Computed values

D1a WNi4(110) surface, 4.0 Å film by DFT (PBEsol) → electronic DOS in a window of about ±0.2 eV centered on the Fermi energy 1.224 states/eV per atom
L10-ordered MnGa by PW91 → electronic DOS in a window of about ±0.2 eV centered on the Fermi energy 0.451 states/eV per atom, mean Fermi velocity ⟨v_F⟩ 5.231 10⁵ m/s, spin polarisation near the Fermi level -26.87 %, maximum spin magnetic moment on a single atom 2.335 μ_B
PbGe2C [P-6m2] by DFT (PBE) → electronic DOS in a window of about ±0.2 eV centered on the Fermi energy 0.141 states/eV per atom
RbSmTe2 [R-3m], (11-20) surface, 4.6 Å film by DFT (PBEsol) → electronic DOS in a window of about ±0.2 eV centered on the Fermi energy 2.109 states/eV per atom, spin polarisation near the Fermi level 99.04 %, maximum spin magnetic moment on a single atom 5.292 μ_B
Si3C(110) surface [Imm2], 6.5 Å film by DFT-LDA → electronic DOS in a window of about ±0.2 eV centered on the Fermi energy 0.272 states/eV per atom
cobalt nickel germanide (CoNiGe2) [Pmn21], (010) surface, 10.7 Å film by RPBE → electronic DOS in a window of about ±0.2 eV centered on the Fermi energy 0.831 states/eV per atom
intermetallic NbNiAl2(100) surface [I-4m2], 5.7 Å film by DFT (PBE) → electronic DOS in a window of about ±0.2 eV centered on the Fermi energy 0.734 states/eV per atom
Cu2Al3 [R-3m], (10-11) surface, 4.9 Å film by r2SCAN+D3(BJ) (remark: doubtful) → electronic DOS in a window of about ±0.2 eV centered on the Fermi energy 0.266 states/eV per atom
PdIn2, (010) film, about 7 Å thick ({100} on the underlying tetragonal axes) by DFT-LDA (remark: doubtful) → electronic DOS in a window of about ±0.2 eV centered on the Fermi energy 0.343 states/eV per atom
orthorhombic NiSi(001) surface [Pnma], 11.1 Å film by DFT (PBEsol) → electronic DOS in a window of about ±0.2 eV centered on the Fermi energy 0.382 states/eV per atom
fcc Cu(110) surface, 3.8 Å film by r2SCAN meta-GGA (remark: doubtful) → electronic DOS in a window of about ±0.2 eV centered on the Fermi energy 0.305 states/eV per atom
hcp Ru by LDA (VWN) → electronic DOS in a window of about ±0.2 eV centered on the Fermi energy 0.807 states/eV per atom, mean Fermi velocity ⟨v_F⟩ 6.726 10⁵ m/s